Computed values

triclinic silver dimolybdate(010) by DFT-r2SCAN => surface formation energy 0.27 J/m^2
ZnInGaO4 (indium gallium zinc oxide) (space group R3m, rhombohedral), temperature: 300 by DFT-PBEsol => PBEsol phonon thermal conductivity in the c direction at 300 K from the Boltzmann transport equation 16.41 W m⁻¹ K⁻¹
PKU-5 (Al4B6O15) by the Bethe-Salpeter equation for an X-ray absorption spectrum (on r2SCAN's bands) (remark: at one of O's 5 sites) => Bethe–Salpeter O 1s photoabsorption cross section at the lowest-energy peak 1.00 Mb
Ag2ZnSnTe4 (space group I-4) by Boltzmann equation in r2SCAN => wave-like tunneling fraction of the lattice thermal conductivity at 300 K calculated with r2SCAN 4.71 %, r2SCAN Boltzmann-transport lattice thermal conductivity anisotropy (highest/lowest direction) at 300 K 1.02, lattice contribution to the thermal conductivity along the least conducting axis at 300 K, calculated by solving the BTE with the r²SCAN functional 1.66 W m⁻¹ K⁻¹, r2SCAN average phonon linewidth-to-frequency ratio at 300 K 3.9 %, orientation-averaged phonon thermal conductivity at 300 K from r²SCAN Boltzmann transport calculations 1.69 W m⁻¹ K⁻¹